Calculated properties

[transition-state theory on r²SCAN+rVV10 (no better than guessing on published processes)] bare C54-TiSi₂(001) substrate against an amorphous HfO₂ substrate with 6.7 × 10¹⁴ OH/cm², initial uptake of MoO2Cl2 after the inhibitor acetylacetone (enol) (100 Pa; a layer with a one-molecule gap in each cell wherever it stays), 10 Pa precursor partial pressure (remark: this method missed its lab check on sticking probabilities; first steps on ideal surfaces, not a film's selectivity; one patch of a glass that a learned potential made; the slab has a lower form; this approach missed its lab check on selectivity; uptake on HfO2 is rough; uptake on TiSi2(001) may be too high): log10(rate on TiSi₂(001) / rate on HfO₂) at 250 °C = 0.0, log10(rate on TiSi₂(001) / rate on HfO₂) at 400 °C = 0.1